First-principles data

* amorphous 3:1:2 indium-gallium-zinc oxide, O atom (bonded to 2 In and 1 Ga; 3.01 Å from the defect) at an O vacancy holding two H (charge 0; as two H on metals; the missing O was bonded to 1 In and 2 Zn; nearest metals Zn at 2.0 Å, In at 2.0 Å, Zn at 2.3 Å, In at 3.2 Å and Ga at 3.5 Å): LAK on r2SCAN geometries (remark: such values missed their lab check; a learned potential made the glass) ¹⁷O C_Q 4.35 MHz
* a-Ga-Zn-O (cation ratio Ga:Zn = 2:1), O atom (bonded to 2 Ga and 1 Zn; 3.37 Å from the defect) at interstitial H (charge -1; as a hydroxyl; nearest metals Ga at 2.5 Å, Zn at 2.6 Å, Ga at 2.7 Å, Zn at 2.7 Å and Zn at 2.9 Å): r2SCAN meta-GGA (remark: such values missed their lab check; a learned potential made the glass; metals trap two of the electrons; includes a lasting rearrangement of the glass) ¹⁷O C_Q 4.39 MHz, asymmetry parameter of the nuclear quadrupole interaction 0.53
* amorphous Ga2O3, O atom (bonded to 3 Ga; 3.57 Å from the defect) at an O vacancy with one H 2.5 Å away (charge -1; as H on metal; the missing O was bonded to 3 Ga; the metals nearest to the vacant site are Ga at 1.1 Å, Ga at 1.6 Å, Ga at 2.5 Å, Ga at 3.1 Å and Ga at 3.4 Å): r2SCAN meta-GGA (remark: such values missed their lab check; a learned potential made the glass; metals trap two of the electrons) ¹⁷O C_Q 6.10 MHz, asymmetry parameter of the nuclear quadrupole interaction 0.19
* amorphous 3:1:1 indium-gallium-zinc oxide, O atom (bonded to 4 In; 3.53 Å from the defect) at interstitial H (charge +1; as a hydroxyl; nearest metals In at 2.5 Å, Ga at 2.6 Å, In at 2.7 Å, In at 2.7 Å and In at 2.7 Å): r2SCAN meta-GGA (remark: such values missed their lab check; a learned potential made the glass) ¹⁷O C_Q -2.88 MHz, asymmetry parameter of the nuclear quadrupole interaction 0.81
* a-In-Ga-O (cation ratio In:Ga = 1:5), O atom (bonded to 1 In and 2 Ga; 3.33 Å from the defect) at an O vacancy (charge 0; the missing O was bonded to 1 In and 2 Ga; nearest metals Ga at 1.4 Å, In at 1.7 Å, Ga at 2.6 Å, Ga at 3.5 Å and Ga at 3.5 Å): r2SCAN meta-GGA (remark: such values missed their lab check; a learned potential made the glass; includes a lasting rearrangement of the glass) ¹⁷O C_Q 5.95 MHz, asymmetry parameter of the nuclear quadrupole interaction 0.21
* amorphous In-Zn oxide (In:Zn = 1:2), O atom (bonded to 2 In and 2 Zn; 3.21 Å from the defect) at interstitial H (charge -1; as H on metal; nearest metals Zn at 1.7 Å, Zn at 1.8 Å, In at 2.9 Å, Zn at 3.0 Å and Zn at 3.2 Å): r2SCAN meta-GGA (remark: such values missed their lab check; a learned potential made the glass; usually not the lowest form at this charge) ¹⁷O C_Q 1.21 MHz, asymmetry parameter of the nuclear quadrupole interaction 0.57
* a-In-Zn-O (cation ratio In:Zn = 1:3), O atom (bonded to 1 In and 3 Zn; 3.85 Å from the defect) at interstitial H (charge -1; as H on metal; nearest metals Zn at 1.6 Å, Zn at 1.7 Å, Zn at 2.8 Å, Zn at 3.1 Å and Zn at 3.2 Å): HSE06 on r2SCAN geometries (remark: such values missed their lab check; a learned potential made the glass; usually not the lowest form at this charge; includes a lasting rearrangement of the glass) ¹⁷O C_Q 2.11 MHz
* amorphous 1:2:1 indium-gallium-zinc oxide, O atom (bonded to 2 In and 1 Ga at 1.82 to 2.09 Å), quenched structure 8, no defects: LAK on r2SCAN geometries (remark: such values missed their lab check; a learned potential made the glass) ¹⁷O C_Q 4.82 MHz